DFT results

When tetragonal Au2NiIn in #139 is calculated with DFT (PBEsol), the in-plane ρ_0 × λ (⊥ c) is 8.358 10⁻¹⁶ Ω m² and the c-axis resistivity scaling figure of merit (ρ_0λ) is 7.233 10⁻¹⁶ Ω m². When rhombohedral BaIrNiGa in #160 is calculated with DFT (r2SCAN), the in-plane ρ_0 × λ (⊥ c) is 25.98 10⁻¹⁶ Ω m² and the c-axis resistivity scaling figure of merit (ρ_0λ) is 133.6 10⁻¹⁶ Ω m². When tetragonal Zr2Nb in #139 is calculated with DFT (r2SCAN), the in-plane ρ_0 × λ (⊥ c) is 5.446 10⁻¹⁶ Ω m² and the c-axis resistivity scaling figure of merit (ρ_0λ) is 11.36 10⁻¹⁶ Ω m². We ran DFT (r2SCAN) on rhombohedral ScCuGa2 in #166 and found that its in-plane ρ_0 × λ (⊥ c) is 11.88 10⁻¹⁶ Ω m² and its c-axis resistivity scaling figure of merit (ρ_0λ) is 15.33 10⁻¹⁶ Ω m². When rhombohedral LaNiSi2 in #166 (using the SrNiSi2 cell parameters) is calculated with r²SCAN+rVV10, the in-plane ρ_0 × λ (⊥ c) is 14.25 10⁻¹⁶ Ω m² and the c-axis resistivity scaling figure of merit (ρ_0λ) is 18.84 10⁻¹⁶ Ω m². We ran DFT (r2SCAN) on rhombohedral MgVN2 in #166 and found that its in-plane ρ_0 × λ (⊥ c) is 6.244 10⁻¹⁶ Ω m² and its c-axis resistivity scaling figure of merit (ρ_0λ) is 35.54 10⁻¹⁶ Ω m². When tetragonal Ru2ZnP in #123 is calculated with DFT (r2SCAN), the in-plane ρ_0 × λ (⊥ c) is 8.297 10⁻¹⁶ Ω m² and the c-axis resistivity scaling figure of merit (ρ_0λ) is 10.33 10⁻¹⁶ Ω m². We ran DFT (PBEsol) on Sc2HfAlN in P4/mmm and found that its in-plane ρ_0 × λ (⊥ c) is 14.16 10⁻¹⁶ Ω m², its c-axis resistivity scaling figure of merit (ρ_0λ) is 14.20 10⁻¹⁶ Ω m², its Poisson's ratio (Voigt–Reuss–Hill average) is 0.219, its v_L (polycrystal) is 6.405 km/s, its polycrystalline shear wave velocity is 3.843 km/s and its Debye temperature (elastic) is 496.6 K.